Q: What does DFT-r2SCAN give for the (1 1 0) surface plane of monoclinic CaF6Mg2 in No. 12 (F-terminated, with F and Mg beneath)?
A: The occupied surface-state energy relative to the VBM is 0.56 eV and the direction-averaged surface stress (tensile positive) is 0.9 N/m.

Q: What does DFT-r2SCAN give for the (0 1 0) surface plane of orthorhombic Mg2O4Pd in No. 65 (terminated by a half layer of PdO2, with O beneath)?
A: The occupied surface-state energy relative to the VBM is 0.41 eV, the onset of empty surface states below the bulk CB edge is 0.47 eV and the direction-averaged surface stress (tensile positive) is 1.2 N/m.

Task: estimate the DFT-r2SCAN result for the (1 1 0) surface plane of tetragonal O4TiZn2 in No. 95 (terminated by a half layer of Zn, with O beneath).
Answer: occupied surface-state energy relative to the VBM 0.31 eV and direction-averaged surface stress (tensile positive) 0.5 N/m

Q: What does DFT-r2SCAN give for the (0 1 0) surface plane of orthorhombic Gd2IrO6 in No. 19 (Gd-terminated, with O beneath)?
A: The occupied surface-state energy relative to the VBM is 0.20 eV, the onset of empty surface states below the bulk CB edge is 0.26 eV and the direction-averaged surface stress (tensile positive) is -0.1 N/m.

Q: What does DFT-r2SCAN give for the (201) surface of CaGe2O5 in Pbam (ending in O over CaGe2O2)?
A: The occupied surface-state energy relative to the VBM is 0.62 eV and the direction-averaged surface stress (tensile positive) is 1.3 N/m.

Q: What does r2SCAN+rVV10 give for the (101) surface of Ba3InP3 in Pnma (ending in Ba (out of Ba2P) over BaP (out of Ba2P) and P)?
A: The occupied surface-state energy relative to the VBM is 0.19 eV and the direction-averaged surface stress (tensile positive) is -0.1 N/m.

Task: estimate the DFT-r2SCAN result for the (1 1 -2) surface plane of monoclinic As2BaO8Sn in No. 12 (O-terminated, with O and O beneath).
Answer: occupied surface-state energy relative to the VBM 0.56 eV and direction-averaged surface stress (tensile positive) 1.1 N/m

Q: What does DFT-r2SCAN give for the (11-20) surface plane of rhombohedral Al10MgO16 in No. 160 (terminated by a half layer of Al4O8, with MgAl6O8 beneath)?
A: The occupied surface-state energy relative to the VBM is 0.58 eV, the onset of empty surface states below the bulk CB edge is 1.18 eV and the direction-averaged surface stress (tensile positive) is 1.3 N/m.

Q: What does r2SCAN+U give for the (1 0 0) surface plane of tetragonal FeHfO6Sb in No. 102 (terminated by 3 O, with FeHfSb beneath)?
A: The occupied surface-state energy relative to the VBM is 0.37 eV and the direction-averaged surface stress (tensile positive) is 0.9 N/m.

Q: What does DFT-r2SCAN give for the (102) surface of CuTaS3 in Pnma (ending in S over S)?
A: The occupied surface-state energy relative to the VBM is 0.27 eV, the onset of empty surface states below the bulk CB edge is 0.24 eV and the direction-averaged surface stress (tensile positive) is 0.2 N/m.

Q: What does r2SCAN+U give for the (1 0 -1) surface plane of monoclinic Ag2F6NiSr in No. 14 (F-terminated, with F, F and Ag beneath)?
A: The occupied surface-state energy relative to the VBM is 0.14 eV and the direction-averaged surface stress (tensile positive) is 0.9 N/m.

Task: estimate the DFT-r2SCAN result for the (0001) surface plane of glaserite-type Cs3Mo2NaO8 (terminated by a half layer of Cs, with O beneath).
Answer: occupied surface-state energy relative to the VBM 0.12 eV and direction-averaged surface stress (tensile positive) 0.0 N/m

Task: estimate the DFT-r2SCAN result for the (1 0 0) surface plane of monoclinic In2O5Sr2 in No. 12 (O-terminated, with SrO beneath).
Answer: occupied surface-state energy relative to the VBM 0.16 eV, onset of empty surface states below the bulk CB edge 0.13 eV and direction-averaged surface stress (tensile positive) 2.2 N/m

Task: estimate the DFT-r2SCAN result for the (1 2 0) surface plane of orthorhombic CdLi2O4Si in No. 31 (Li-terminated, with CdO, O and LiO2 beneath).
Answer: occupied surface-state energy relative to the VBM 0.21 eV and direction-averaged surface stress (tensile positive) -0.1 N/m

Task: estimate the DFT-r2SCAN result for the (1 1 1) surface plane of tetragonal HfO4Zr in No. 125 (O-terminated, with 2 O beneath).
Answer: occupied surface-state energy relative to the VBM 0.52 eV and direction-averaged surface stress (tensile positive) 5.1 N/m

Task: estimate the DFT-r2SCAN result for the (10-11) surface of HoOF in R-3m (ending in F over Ho) (remark: 4f levels left out).
Answer: occupied surface-state energy relative to the VBM 0.22 eV and direction-averaged surface stress (tensile positive) 1.5 N/m

Q: What does DFT-r2SCAN give for the (1 1 0) surface plane of cubic F2Pb in No. 225 (terminated by a half layer of F2Pb, with F2Pb beneath)?
A: The occupied surface-state energy relative to the VBM is 0.13 eV and the direction-averaged surface stress (tensile positive) is 0.3 N/m.

Q: What does r2SCAN+U give for the (10-14) surface plane of ilmenite-type MnNiO3 (O-terminated, with 2 O beneath)?
A: The occupied surface-state energy relative to the VBM is 0.60 eV, the onset of empty surface states below the bulk CB edge is 0.34 eV and the direction-averaged surface stress (tensile positive) is 2.1 N/m.

Q: What does DFT-r2SCAN give for the (1 1 0) surface plane of rutile F2Zn in No. 136 (F-terminated, with Zn2F2 beneath)?
A: The occupied surface-state energy relative to the VBM is 0.59 eV and the direction-averaged surface stress (tensile positive) is 0.6 N/m.

Q: What does r2SCAN+rVV10 give for the (110) surface of Sr5TeSe4 in I4/m (ending in half a plane of SrTe over SrSe)?
A: The occupied surface-state energy relative to the VBM is 0.23 eV and the direction-averaged surface stress (tensile positive) is 0.6 N/m.

Q: What does DFT-r2SCAN give for the (0 0 1) surface plane of shimazakiite-4O (B2Ca2O5) (O-terminated, with Ca beneath)?
A: The occupied surface-state energy relative to the VBM is 0.36 eV, the onset of empty surface states below the bulk CB edge is 0.21 eV and the direction-averaged surface stress (tensile positive) is 0.9 N/m.

Task: estimate the DFT-r2SCAN result for the (0 1 0) surface plane of orthorhombic AlInO4Zn in No. 63 (terminated by 2 O, with Zn beneath).
Answer: occupied surface-state energy relative to the VBM 0.62 eV, onset of empty surface states below the bulk CB edge 0.11 eV and direction-averaged surface stress (tensile positive) 0.7 N/m

Q: What does DFT-r2SCAN give for the (1 1 0) surface plane of orthorhombic Ag2CdGeS4 in No. 33 (S-terminated, with Ag3GeS beneath)?
A: The occupied surface-state energy relative to the VBM is 0.31 eV and the direction-averaged surface stress (tensile positive) is 0.1 N/m.

Q: What does r2SCAN+rVV10 give for the (1 0 0) surface plane of tetragonal AsCuGa2Te2 in No. 119 (AsCuGa2Te2-terminated, with AsCuGa2Te2 beneath)?
A: The occupied surface-state energy relative to the VBM is 0.43 eV and the direction-averaged surface stress (tensile positive) is 0.6 N/m.